Simulation summary

Task: estimate the DFT (PBEsol) result for a neutral calcium vacancy (V_Ca) in Al3Cu7Ca2 in P2/m (24-atom host supercell).
Answer: DOS near E_F (about ±0.4 eV) 0.444 states/eV per atom

Task: estimate the HSE06 hybrid DFT result for a neutral gallium vacancy (V_Ga) (site 3 of 3) in Ga4Pd3IrY2 in P-4m2 (30-atom host supercell).
Answer: DOS near E_F (about ±0.4 eV) 0.428 states/eV per atom

Q: What does r2SCAN meta-GGA give for a neutral bismuth vacancy (V_Bi) in cubic potassium bismuthide (32-atom host supercell)?
A: The total spin magnetic moment of the cell is 1 Bohr magnetons and the maximum atom-resolved spin moment is 0.031 Bohr magnetons.

Q: What does HSE06 hybrid DFT give for a substitutional lead impurity at the antimony site (Pb_Sb) in VTi6Sb2 in P-62m (1-in-6 replacement)?
A: The DOS near E_F (about ±0.4 eV) is 0.680 states/eV per atom.

Task: estimate the HSE06+D3 result for a 2D form of ZrTeS4 in C2/m (5L).
Answer: calculated energy band gap 1.56 eV

Task: estimate the HSE06 hybrid DFT result for AuPd2RhSc4 (10-10) in R-3m (4.0 Å thick film).
Answer: DOS near E_F (about ±0.2 eV) 0.511 states/eV per atom

Q: What does HSE06 hybrid DFT give for Ni5Fe (110) in P4/mmm (6.9 Å thick film) (remark: doubtful: it includes the strain energy of another functional's geometry)?
A: The surface formation energy is 1.53 J/m2.

Q: What does rMS-RPBEl give for AlIr3V2 (110) in P4/mmm (5.9 Å thick film)?
A: The calculated energy band gap is 0.00 eV.

Q: What does r2SCAN+D3(BJ)-ATM give for a substitutional hafnium impurity at the zirconium site (Hf_Zr) in ZrY3O in R-3m (1-in-7 replacement)?
A: The DOS near E_F (about ±0.4 eV) is 1.126 states/eV per atom.

Q: What does DFT-LDA give for Ga4Fe4Y3 (001) in I-43m (10.9 Å thick film)?
A: The work function is 4.48 eV.

Q: What does optPBE-vdW give for a substitutional silver impurity at the hafnium site (Ag_Hf) in PtHfSi in Pnma (1-in-8 replacement)?
A: The substitution energy is 2.98 eV.

Task: estimate the DFT (PBEsol) result for lithium orthoniobate in Pmn21.
Answer: ε(0) 6.8
In the lab, Li3NbO4 (I-43m) shows a static permittivity of 15.8 (ceramic, at microwave frequency, sintered at 930 C for 2 h).

Q: What does evGW0@r2SCAN give for Pb3SSe2 in C2/m?
A: The calculated energy band gap is 0.66 eV.

Q: What does r2SCAN meta-GGA give for a substitutional lead impurity at the aluminum site (Pb_Al) in AlInY2N4 in Pm (1-in-4 replacement)?
A: The total spin magnetic moment of the cell is 0.926 Bohr magnetons and the maximum atom-resolved spin moment is 0.235 Bohr magnetons.

Q: What does DFT (PBEsol) give for InAu6Sc2 (010) in C2/m (15.0 Å thick film)?
A: The surface formation energy is 1.17 J/m2.

Task: estimate the HSE06 hybrid DFT result for a substitutional phosphorus impurity at the sulfur site (P_S) (next to 2 Mg and 2 Zn) in Zn5MgS3Se3 in Cm (doped with 16.7% phosphorus).
Answer: calculated maximum gap around the Fermi energy 2.574 eV and calculated ε(lowest unoccupied) − ε(highest occupied) 0.000 eV

Task: estimate the r2SCAN meta-GGA result for Mo2V7 (001) in C2/m (8.5 Å thick film).
Answer: surface formation energy 2.95 J/m2

Q: What does PBEsol+DMFT give for Mn2Sr2OSe2F2 in I4/mmm?
A: The largest local d moment surviving at long times in the paramagnet is 4.788 Bohr magnetons and the max. instantaneous d moment is 4.811 Bohr magnetons.

Task: estimate the SG4 result for In6PSb5 (100) in C2/m (12.9 Å thick film).
Answer: DOS near E_F (about ±0.2 eV) 0.427 states/eV per atom

Task: estimate the r2SCAN+SOC result for Rh3BSn in P4/mbm (remark: doubtful: it includes the strain energy of another functional's geometry).
Answer: ΔE_f -0.45 eV per atom

Q: What does r2SCAN meta-GGA give for In5Hf2 (100) in P4/mbm (5.1 Å thick film)?
A: The surface formation energy is 1.05 J/m2.

Task: estimate the DFT (PBEsol) result for a neutral indium vacancy (V_In) (site 3 of 3) in Al2In5Sb7 in P1 (42-atom host supercell, chemical potentials taken from the elemental phases) (remark: doubtful).
Answer: defect formation energy 2.26 eV

Task: estimate the rVV10 result for Ni substituting for Nb in 2H-NbS2 in P63/mmc (1 in 8) (remark: doubtful: the cells may differ in a second way, such as a distortion that only some of them made, so their differences needn't come from the stated change).
Answer: DOS near E_F (about ±0.4 eV) 0.587 states/eV per atom

Task: estimate the r2SCAN meta-GGA result for cadmium cyanamide (11-20) in R-3m (12.3 Å thick film).
Answer: electron affinity 2.54 eV